According to r2SCAN+U+rVV10, MnAgBr5 in P1 has a minimum Mn–Br interatomic distance of 2.41 Å and a minimum Ag–Br interatomic distance of 2.55 Å.

According to DFT-r2SCAN, Ir2MnHf3 in P4/mmm has an electronic density of states N(E_F) with SO coupling of 0.41 per eV per atom and an E_coh (SOC) of 6.40 eV per atom.